{"compound": "Sn₂Ti₂SSe₇", "space_group": "P3m1", "system": "neutral Se interstitial, 36-atom cell, μi = μi(pure element)", "method": "HSE06+D3(BJ)", "remark": "doubtful: it includes the strain energy of another functional's geometry", "formation energy E_f [eV]": 1.49}